First-principles data

With PBEsol, we obtain for Cd$_{3}$S$_{2}$Se (space group P3m1, #156) ((10$\bar{1}$0) plane strained biaxially by -1%) a volume of 25 Å³ per atom.